We ran HSE06 on r2SCAN geometries on an O atom (neighbours Ga at 1.87 Å (which has 4 O), Ga at 1.88 Å (4 O), Ga at 1.91 Å (4 O); 2.2 Å from the defect) at an O vacancy holding one H (charge +1; as H on metal; the missing O was bonded to 3 Ga; nearest metals Ga at 2.0 Å, Ga at 2.0 Å, Ga at 2.2 Å, Ga at 3.1 Å and Ga at 3.3 Å) in amorphous Ga₂O₃ (remark: such values missed their lab check; a learned potential made the glass) and found that its C_Q(¹⁷O) is 7.29 MHz and its electric field gradient asymmetry parameter is 0.23.
We ran LAK on r2SCAN geometries on an O atom (bonded to 1 In and 2 Ga; 3.06 Å from the defect) at interstitial H (charge -1; as H on metal; nearest metals Ga at 1.9 Å, In at 1.9 Å, Ga at 3.0 Å, Ga at 3.2 Å and Ga at 3.5 Å) in amorphous oxide of In and Ga in the atomic ratio 1:5 (remark: such values missed their lab check; a learned potential made the glass; usually not the lowest form at this charge) and found that its C_Q(¹⁷O) is 4.47 MHz.
When an O atom (bonded to 3 In and 1 Zn at 2.11 to 2.22 Å) in amorphous In-Zn oxide (In:Zn = 2:1) (defect-free, quenched sample 7) is calculated with HSE06 on r2SCAN geometries (remark: such values missed their lab check; a learned potential made the glass), the C_Q(¹⁷O) is 3.08 MHz.
We ran HSE06 on r2SCAN geometries on an O atom (bonded to 4 In; 3.37 Å from the defect) at an O vacancy holding two H (charge +2; as one H on metal and a hydroxyl; the missing O was bonded to 2 In and 2 Ga; nearest metals Ga at 1.9 Å, In at 2.2 Å, In at 2.3 Å, Ga at 3.3 Å and Ga at 3.5 Å) in amorphous oxide of In and Ga in the atomic ratio 2:1 (remark: such values missed their lab check; a learned potential made the glass; the sign means little, as η is near 1) and found that its C_Q(¹⁷O) is 1.69 MHz.
We ran HSE06 on r2SCAN geometries on an O atom (bonded to 1 Ga and 2 Zn at 1.81 to 1.90 Å) in amorphous oxide of Ga and Zn in the atomic ratio 1:1 (defect-free, quenched sample 7) (remark: such values missed their lab check; a learned potential made the glass) and found that its C_Q(¹⁷O) is 4.59 MHz.
We ran DFT-r2SCAN on an O atom (bonded to 1 In, 2 Ga and 1 Zn at 1.86 to 2.23 Å) in amorphous In-Ga-Zn oxide (In:Ga:Zn = 1:2:1) (defect-free, quenched sample 5) (remark: such values missed their lab check; a learned potential made the glass) and found that its C_Q(¹⁷O) is 4.44 MHz and its electric field gradient asymmetry parameter is 0.20.
When an O atom (bonded to 1 In, 1 Ga and 1 Zn; 3.34 Å from the defect) at interstitial H (charge +1; as a hydroxyl; nearest metals Ga at 2.4 Å, Zn at 2.5 Å, In at 2.9 Å, Zn at 3.0 Å and Ga at 3.3 Å) in non-crystalline InGaZnO₄ formed by cooling at 3 kelvin per picosecond is calculated with DFT-r2SCAN (remark: such values missed their lab check; a learned potential made the glass), the C_Q(¹⁷O) is 3.37 MHz and the electric field gradient asymmetry parameter is 0.52.
We ran DFT-r2SCAN on an O atom (neighbours Ga at 1.84 Å (which has 4 O), Ga at 1.86 Å (4 O), In at 2.24 Å (5 O); 2.74 Å from the defect) at an O vacancy holding one H (charge +1; as H on metal; the missing O was bonded to 2 In and 1 Ga; nearest metals In at 1.9 Å, In at 2.1 Å, Ga at 2.8 Å, Zn at 3.3 Å and Ga at 3.4 Å) in amorphous mixed oxide of indium, gallium and zinc in the atomic proportions 1:3:2 (remark: such values missed their lab check; a learned potential made the glass) and found that its C_Q(¹⁷O) is 6.12 MHz and its electric field gradient asymmetry parameter is 0.38.
When an O atom (bonded to 3 In and 1 Zn at 1.99 to 2.21 Å) (the higher in coupling of 2 such) in amorphous mixed oxide of indium, gallium and zinc in the atomic proportions 2:1:3 (defect-free, quenched sample 5) is calculated with HSE06 on r2SCAN geometries (remark: such values missed their lab check; a learned potential made the glass), the C_Q(¹⁷O) is 0.78 MHz.
When an O atom (bonded to 3 Ga; 4.00 Å from the defect) at an O vacancy holding two H (charge 0; as two H on metals; the missing O was bonded to 2 Ga and 1 Zn; nearest metals Ga at 1.7 Å, Zn at 1.8 Å, Ga at 2.1 Å, Ga at 3.0 Å and Ga at 3.3 Å) in amorphous Ga-Zn oxide (Ga:Zn = 2:1) is calculated with LAK on r2SCAN geometries (remark: such values missed their lab check; a learned potential made the glass), the C_Q(¹⁷O) is 4.75 MHz.
When an O atom (bonded to 1 Ga and 2 Zn at 1.79 to 1.95 Å) in amorphous In-Ga-Zn oxide (In:Ga:Zn = 1:4:1) (defect-free, quenched sample 7) is calculated with HSE06 on r2SCAN geometries (remark: such values missed their lab check; a learned potential made the glass), the C_Q(¹⁷O) is 3.70 MHz.
We ran HSE06 on r2SCAN geometries on an O atom (bonded to 3 In and 1 Zn at 2.05 to 2.24 Å) in amorphous mixed oxide of indium, gallium and zinc in the atomic proportions 5:1:6 (defect-free, quenched sample 6) (remark: such values missed their lab check; a learned potential made the glass) and found that its C_Q(¹⁷O) is 2.48 MHz.